DFT results

tetragonal Rb2HgSnTe4 (I-42m)
functional: phonons at Γ and the response to a field (r²SCAN+rVV10)
static relative permittivity supplied to AMSET: 11.3
effective polar phonon energy: 15 meV

rhombohedral ScInTe3 (R3m), temperature: 600, bands: hse06, carriers: electrons, doping: 19
functional: phonons at Γ and the response to a field (r²SCAN+rVV10)
static relative permittivity supplied to AMSET: 14.7
effective polar phonon energy: 22 meV

monoclinic Ag2Al2Te3Se (C2)
functional: phonons at Γ and the response to a field (r²SCAN+rVV10)
static relative permittivity supplied to AMSET: 9.2
effective polar phonon energy: 29 meV

tetragonal In2SiTe (I-42d), temperature: 600, bands: hse06, carriers: electrons, doping: 19
functional: phonons at Γ and the response to a field (r²SCAN+rVV10)
static relative permittivity supplied to AMSET: 15.0
effective polar phonon energy: 20 meV